Computed values

Calculations on URhSn5 (P4/mmm) with PET-OMat-S (machine-learned potential) yield a shear modulus (VRH average) of 21.79 GPa, a Young's modulus (Voigt–Reuss–Hill average) of 59.14 GPa, a C11 of 98.43 GPa, a C12 of 58.51 GPa, a C13 of 51.07 GPa and a C33 of 101.3 GPa. Calculations on hexagonal RhAuSe2 (#194) with N12 yield a shear modulus (VRH average) of 25.58 GPa, a Young's modulus (Voigt–Reuss–Hill average) of 70.20 GPa, a C11 of 114.3 GPa, a C12 of 51.51 GPa and a C13 of 78.33 GPa. With PET-MAD-S 1.6 (machine-learned potential), we obtain for rhombohedral Au4CaAs2 (#166) a shear modulus (VRH average) of 11.87 GPa, a Young's modulus (Voigt–Reuss–Hill average) of 33.85 GPa, a C11 of 124.3 GPa, a C12 of 95.78 GPa, a C13 of 45.58 GPa and a C33 of 93.60 GPa. With PET-MAD-S 1.6 (machine-learned potential), we obtain for cubic BiHgBaCs (#216) a shear modulus (VRH average) of 10.14 GPa, a Young's modulus (Voigt–Reuss–Hill average) of 26.36 GPa, a C11 of 32.37 GPa, a C12 of 16.82 GPa, a C44 of 12.11 GPa and a VRH Poisson's ratio of 0.300. With r2SCAN, we obtain for rhombohedral Y2MgSiO6 (#148) a shear modulus (VRH average) of 90.15 GPa, a Young's modulus (Voigt–Reuss–Hill average) of 232.7 GPa, a C11 of 342.2 GPa, a C12 of 133.7 GPa and a C13 of 88.99 GPa. With PBEsol, we obtain for trigonal Bi2LaLi2Ag (#164) a shear modulus (VRH average) of 14.83 GPa, a Young's modulus (Voigt–Reuss–Hill average) of 40.39 GPa, a C11 of 92.46 GPa, a C12 of 24.85 GPa, a C13 of 30.43 GPa and a C33 of 81.02 GPa. Calculations on tetragonal GaNiSc2 (#123) with MACE-MPA-0 (machine-learned potential) yield a shear modulus (VRH average) of 41.97 GPa, a Young's modulus (Voigt–Reuss–Hill average) of 108.0 GPa, a C11 of 130.8 GPa, a C12 of 64.07 GPa, a C13 of 64.19 GPa and a C33 of 113.2 GPa. Calculations on monoclinic Hf3Si5Ge (#5) with PET-MAD-S 1.6 (machine-learned potential) yield a shear modulus (VRH average) of 91.36 GPa, a Young's modulus (Voigt–Reuss–Hill average) of 222.9 GPa, a VRH Poisson's ratio of 0.220, a polycrystalline P-wave velocity of 5.482 km s⁻¹, a v_t (polycrystal) of 3.284 km s⁻¹ and a Debye temperature from elastic constants of 426.6 K. With AM05, we obtain for PbSnO3 (R-3) (on the lattice of CaSnO3) a shear modulus (VRH average) of 23.92 GPa, a Young's modulus (Voigt–Reuss–Hill average) of 63.99 GPa, a C11 of 250.3 GPa, a C12 of 164.0 GPa and a C13 of 64.52 GPa. With HSE06, we obtain for tetragonal MnMgSi (#129) (remark: doubtful) a shear modulus (VRH average) of 42.88 GPa, a Young's modulus (Voigt–Reuss–Hill average) of 104.5 GPa, a C11 of 114.9 GPa, a C12 of 29.73 GPa, a C13 of 31.38 GPa and a C33 of 143.6 GPa. Calculations on triclinic Ga3ScLa4O12 (#2) (fixed La4AlGa3O12 cell) with r2SCAN yield a shear modulus (VRH average) of 96.56 GPa, a Young's modulus (Voigt–Reuss–Hill average) of 252.9 GPa, a VRH Poisson's ratio of 0.309, a polycrystalline P-wave velocity of 6.978 km s⁻¹ and a v_t (polycrystal) of 3.665 km s⁻¹. Calculations on orthorhombic InGa5P4Sb2 (#25) with PET-OMat-S (machine-learned potential) yield a shear modulus (VRH average) of 36.98 GPa, a Young's modulus (Voigt–Reuss–Hill average) of 91.87 GPa, a VRH Poisson's ratio of 0.242, a Vickers hardness (empirical model) of 5.584 GPa, a polycrystalline P-wave velocity of 4.822 km s⁻¹ and a v_t (polycrystal) of 2.813 km s⁻¹. With PET-MAD-S 1.6 (machine-learned potential), we obtain for Mg3Pb4S7 (R-3m) a shear modulus (VRH average) of 35.21 GPa, a Young's modulus (Voigt–Reuss–Hill average) of 89.21 GPa, a C11 of 98.29 GPa, a C12 of 39.70 GPa, a C13 of 45.76 GPa and a C33 of 118.3 GPa. Calculations on tetragonal Al3Co6MoTa2 (#123) with EAM (force field) (remark: doubtful: it relaxed to a cell whose proportions differ from the given one's by over 8%) yield a shear modulus (VRH average) of 44.47 GPa, a Young's modulus (Voigt–Reuss–Hill average) of 119.9 GPa, a C11 of 214.0 GPa, a C12 of 58.91 GPa, a C13 of 120.4 GPa and a C33 of 154.2 GPa. With rigid-ion Morse (force field), we obtain for monoclinic Al2SrO4 (#11) a shear modulus (VRH average) of 61.12 GPa, a Young's modulus (Voigt–Reuss–Hill average) of 161.8 GPa, a VRH Poisson's ratio of 0.323, a polycrystalline P-wave velocity of 7.293 km s⁻¹, a v_t (polycrystal) of 3.726 km s⁻¹ and a Debye temperature from elastic constants of 557.5 K. Calculations on hexagonal Co2ZrSb (#194) with PET-OMat-S (machine-learned potential) yield a shear modulus (VRH average) of 64.20 GPa, a Young's modulus (Voigt–Reuss–Hill average) of 169.6 GPa, a C11 of 262.8 GPa, a C12 of 130.7 GPa, a C13 of 110.7 GPa and a C33 of 206.7 GPa. With PET-OMat-S (machine-learned potential), we obtain for tetragonal Zn3Mn2Hf (#123) (remark: not the ground state) a shear modulus (VRH average) of 28.23 GPa, a Young's modulus (Voigt–Reuss–Hill average) of 77.10 GPa, a C11 of 99.12 GPa, a C12 of 97.94 GPa, a C13 of 87.79 GPa and a C33 of 114.7 GPa. With rVV10, we obtain for triclinic C12H4I4Te2S4 (#2) a shear modulus (VRH average) of 6.32 GPa, a Young's modulus (Voigt–Reuss–Hill average) of 16.65 GPa and a VRH Poisson's ratio of 0.317. Calculations on AgInAl5 (P4/mmm) with PET-MAD-S 1.6 (machine-learned potential) yield a shear modulus (VRH average) of 16.34 GPa, a Young's modulus (Voigt–Reuss–Hill average) of 45.48 GPa, a C11 of 106.7 GPa, a C12 of 57.11 GPa, a C13 of 51.42 GPa and a C33 of 99.27 GPa. With PET-MAD-S 1.6 (machine-learned potential), we obtain for rhombohedral HgZn5SSe5 (#146) a shear modulus (VRH average) of 25.31 GPa, a Young's modulus (Voigt–Reuss–Hill average) of 66.53 GPa, a C11 of 95.33 GPa, a C12 of 45.02 GPa, a C13 of 35.91 GPa and a C33 of 113.9 GPa. With PET-OMAD-S (machine-learned potential), we obtain for rhombohedral Cu3Na2RbP2 (#166) a shear modulus (VRH average) of 23.73 GPa, a Young's modulus (Voigt–Reuss–Hill average) of 58.58 GPa, a C11 of 66.05 GPa, a C12 of 20.84 GPa, a C13 of 25.63 GPa and a C33 of 54.67 GPa. With PET-OMat-S (machine-learned potential), we obtain for hexagonal Ni2Ru3Y (#191) a shear modulus (VRH average) of 70.79 GPa, a Young's modulus (Voigt–Reuss–Hill average) of 188.3 GPa, a C11 of 273.8 GPa, a C12 of 162.1 GPa, a C13 of 116.5 GPa and a C33 of 320.1 GPa. With r2SCAN, we obtain for cubic NbAlBa2O6 (#225) a shear modulus (VRH average) of 106.4 GPa, a Young's modulus (Voigt–Reuss–Hill average) of 265.6 GPa, a C11 of 272.1 GPa, a C12 of 127.6 GPa and a C44 of 138.0 GPa. With SevenNet-l3i5 (machine-learned potential), we obtain for HfAgSi2 (P4/nmm) a shear modulus (VRH average) of 44.65 GPa, a Young's modulus (Voigt–Reuss–Hill average) of 119.3 GPa, a C11 of 181.4 GPa, a C12 of 142.3 GPa, a C13 of 78.18 GPa and a C33 of 158.0 GPa. Calculations on rhombohedral TaYMg2O6 (#146) with PBEsol yield a shear modulus (VRH average) of 77.25 GPa, a Young's modulus (Voigt–Reuss–Hill average) of 197.1 GPa, a C11 of 270.9 GPa, a C12 of 117.7 GPa and a C13 of 83.51 GPa. With MACE-MPA-0 (machine-learned potential), we obtain for cubic Lu3S4 (#220) a shear modulus (VRH average) of 35.66 GPa, a Young's modulus (Voigt–Reuss–Hill average) of 93.06 GPa, a C11 of 153.3 GPa, a C12 of 42.62 GPa, a C44 of 26.37 GPa and a VRH Poisson's ratio of 0.305. With r2SCAN, we obtain for Al2Te3 (Imm2) a shear modulus (VRH average) of 16.78 GPa, a Young's modulus (Voigt–Reuss–Hill average) of 41.33 GPa, a VRH Poisson's ratio of 0.232, a polycrystalline P-wave velocity of 3.293 km s⁻¹ and a v_t (polycrystal) of 1.945 km s⁻¹. With Stillinger-Weber (force field), we obtain for HgZn6Se7 (R3m) a shear modulus (VRH average) of 25.81 GPa, a Young's modulus (Voigt–Reuss–Hill average) of 67.97 GPa, a C11 of 102.4 GPa, a C12 of 45.88 GPa, a C13 of 40.89 GPa and a C33 of 96.76 GPa. With PET-OMAD-S (machine-learned potential), we obtain for orthorhombic HgLi2SiSe4 (#40) a shear modulus (VRH average) of 12.18 GPa, a Young's modulus (Voigt–Reuss–Hill average) of 32.65 GPa, a highest Γ-point phonon frequency of the simulation cell of 459.4 1/cm, a configurational energy (I-42m ordering taken as zero) of 2.872 meV/atom, a VRH Poisson's ratio of 0.340 and a polycrystalline P-wave velocity of 3.217 km s⁻¹. With MACE-MPA-0 (machine-learned potential), we obtain for orthorhombic SnIn2Se (#38) a shear modulus (VRH average) of 6.85 GPa, a Young's modulus (Voigt–Reuss–Hill average) of 19.03 GPa, a highest Γ-point phonon frequency of the simulation cell of 175.1 1/cm, a configurational energy (I-42d ordering taken as zero) of 28.92 meV/atom, a VRH Poisson's ratio of 0.389 and a polycrystalline P-wave velocity of 2.723 km s⁻¹. With SevenNet-0 (machine-learned potential), we obtain for orthorhombic CuMnBa4Si6 (#42) (remark: not the ground state) a shear modulus (VRH average) of 20.17 GPa, a Young's modulus (Voigt–Reuss–Hill average) of 52.66 GPa, a VRH Poisson's ratio of 0.305, a polycrystalline P-wave velocity of 4.008 km s⁻¹, a v_t (polycrystal) of 2.122 km s⁻¹ and a Debye temperature from elastic constants of 238.9 K. With MACE-MPA-0 (machine-learned potential), we obtain for trigonal W2N (#162) (fixed Cr2N cell) a shear modulus (VRH average) of 205.1 GPa, a Young's modulus (Voigt–Reuss–Hill average) of 571.3 GPa, a C11 of 1103 GPa, a C12 of 679.3 GPa, a C13 of 834.6 GPa and a C33 of 1175 GPa. In experiments on W2N (fcc, Fm-3m), the Young's modulus is 388 GPa (N-deficient film, residual compressive stress 1.78 GPa).